methylated a-SiO₂ (SiOCH model) with 2.8 Si-CH₃ and 1.4 OH per nm², reaction [CHO2]* + Ru(EtCp)2 → EtCp* + [CHO2]Ru(EtCp) (Ru(EtCp)2 = bis(ethylcyclopentadienyl)ruthenium) at a full inhibitor layer of HCOOH (bound by HCOOH + OH* → CHO2* + H2O; 1.4 per nm²), less one molecule per cell,, 1.45 nm² supercell, gas pressure 10 Pa / transition-state theory on ωB97M-V//r2SCAN+rVV10 (remark: not checked against measurements; from a constrained structure, not a true saddle; one patch of a glass that a learned potential made; the slab may have a lower form; with estimated vibrations) / decadic logarithm of the rate coefficient in s⁻¹ for reaction out of the adsorbed state at 250 °C: -22.3